Calculated properties

Within DD-PBE0 on HSE06 geometries, a S_{Si} center in 4H-silicon carbide (P63mc, No. 186) (4H polytype, charge -1, spin 1/2, on the quasi-cubic site of Si, about Cs symmetry, nucleus: C with 4 Si at 1.88 to 1.90 Å, 5.39 Å from the atom with the most spin, mean of 2 alike) is found to have an isotropic ¹³C hyperfine coupling constant of 10.2 MHz, a ¹³C anisotropic hyperfine parameter b (A∥ = a + 2b) of 0.72 MHz and a net unpaired spin inside the atomic Voronoi polyhedron of 0.008 electrons.